| Formula | Symmetry | Case | Method | Remark | Result |
|---|---|---|---|---|---|
| KCNS | Pbcm | (010) surface, 13.1 Å film | DFT-PBE | - | ionisation energy 5.95 eV |
| cubic TaZrBa<sub>2</sub>O<sub>6</sub> | Fm-3m, #225 | - | DFT-PBE | doubtful | DOS within ~0.4 eV of E<sub>F</sub> 0.175 states/eV per atom |
| SnTiSe<sub>3</sub>S | - | ultrathin sheet | DFT-PBE | - | work function Φ 5.80 eV |
| tetragonal BiAlW | I4mm, #107 | neutral bismuth on the tungsten site, 27-atom cell, chemical potentials of the pure elements | AM05 | doubtful: it includes the strain energy of another functional's geometry | formation enthalpy 1.82 eV |